Calculated properties

formula  space group  case  theory  remark  surface energy σ [J/m²]  measured
(110)-oriented ordered Sc0.5Al0.5N surface  No. 123  t_film = 12.9 Å  r2SCAN  doubtful: it includes the strain energy of another functional's geometry  1.08  -
CrCoCu  Imm2  (100) surface, 3.7 Å film  MACE-MPA-0 (machine-learned potential)  -  2.14  -
(100)-oriented beta-Li2SO4 surface  -  t_film = 8.1 Å  MACE-MPA-0 (machine-learned potential)  -  0.29  -
SiO2  Cc  (010) surface, 8.8 Å film  PET-MAD-S 1.6 (machine-learned potential)  -  1.94  SiO2 (amorphous): mean surface energy = 0.259 J/m² (296 K, surface enthalpy, dried precipitated silica gel, heat of solution calorimetry)
(11-20)-oriented CuCrS2 surface  No. 160  t_film = 3.5 Å  PET-OMat-S (machine-learned potential)  -  0.41  -
(110)-oriented C11b FeAl2 surface  -  t_film = 10.5 Å  PBEsol  doubtful  2.11  -
(100)-oriented t-HfO2 surface  -  t_film = 7.2 Å  r2SCAN  -  1.23  -
(10-10)-oriented wurtzite AlP surface  No. 186  t_film = 13.5 Å  PBE  -  0.79  -
LiNbO3-type ZnGeO3  R3c  (11-20) surface, 10.2 Å film  rigid-ion Morse (force field)  -  1.95  -
ferroelectric LiTaO3  R3c  (11-20) surface, 10.3 Å film  PBEsol  -  1.34  -
MgZnO2  C2/m  (010) surface, 6.0 Å film  PBE  doubtful: it includes the strain energy of another functional's geometry  1.69  -
(001)-oriented ordered Ge0.5Si0.5O2 surface  No. 14  t_film = 4.7 Å  rigid-ion Morse (force field)  -  1.69  -
MoP  P-6m2  (11-20) surface, 8.0 Å film  PBEsol  -  2.74  -
(11-20)-oriented 2H-CuGaO2 surface  No. 194  t_film = 4.5 Å  PBE  -  0.93  -
(010)-oriented MoFeP surface  No. 62  t_film = 3.6 Å  PBE  doubtful: it includes the strain energy of another functional's geometry  2.55  -
Ga2PSb  R3m  (11-20) surface, 8.3 Å film  PBE  -  0.42  -